DFT results

[rev-vdW-DF2] reaction SiH* → H* + Si* on Si-terminated Mo3Si(110) precovered with 8.9 C per nm², slab area 1.35 × 10⁻¹⁴ cm² per cell (remark: this method missed its lab check on clean surfaces' barriers; the surface itself rearranges; the layer rearranges into a higher form than its reference, and a lower one may exist; the barrier may be far too high, as the path may not begin at the reactant's lowest pose; may include a further rebuilding of the surface): activation barrier relative to the adsorbed reactant = 0.82 eV
[LDA] wz-ZnO:Na,Al with 4.17% Na and 4.17% Al as percentages of all cation sites, zero external stress, single Zn44Na2Al2O48 SQS cell, lowest-lying free (unconstrained) switching path found, 48-f.u. cell (remark: not checked against measurements): barrier height for polarization switching = 57.4 meV per formula unit
[r2SCAN+rVV10] Nb2O5 (amorphous), reaction Nb-O + CH3OH → Nb-OCH3 + H-O of one molecule with one Nb-O bond, product structure from scission of a representative 2.05 Å bond in a 110° Nb–O–Nb bridge, target Nb originally bound to 7 O, departing O to 2 Nb (remark: a learned potential made the glass; other bonds change too; the attacked bond doesn't fully break): interatomic distance from the attacked Nb center to the leaving-group O = 2.13 Å, distance between the attacked Nb and the O of the molecule = 2.36 Å, distance of the transferred hydrogen atom from the molecule's oxygen atom = 2.75 Å, distance between the leaving-group oxygen and the transferring hydrogen = 0.99 Å
[rev-vdW-DF2//r2SCAN+rVV10] bare (110) face of rutile TiO2, reaction MeOH → OMe* + H* (dissociative adsorption), slab model with a 1.15 nm² lateral cell (remark: not checked against measurements; sensitive to the slab's thickness): binding energy before reaction (negative if bound) = -1.21 eV, E(product) − E(separated reactants) = -1.35 eV